DFT results

We ran DD-RSH-CAM on interstitial Cu in Si2CN4 in Aea2 and found that its distance from the Cu atom to its nearest neighbour, N (charge -5) is 2.19 Å.